First-principles data

r2SCAN run on monoclinic Ta2Nb5W5 in C2/m, (40-1) surface plane finished: surface energy = 2.9 J/m2
r2SCAN run on monoclinic BaYCl5 in C2/c, (11-1) surface plane finished: surface energy = 0.2 J/m2
r2SCAN run on orthorhombic Sm2Ta3O8S2 in Pbam, (120) surface plane (remark: may be polar) finished: surface energy = 1.1 J/m2
r2SCAN run on Pb2Ti3O8 in C2/m, (100) surface finished: surface energy = 0.1 J/m2